crystal & symmetry & method & result \\
\hline
NbMo₃N₄ & P3̄m1 & PET-OMAD-S (machine-learned potential) & atomic volume 10 A^3/atom \\
Cd₂SeTe & P3m1 & PET-OMAD-S (machine-learned potential) & lowest Γ-point phonon frequency excluding acoustic modes (imaginary reported as negative) 29.13 cm-1 \\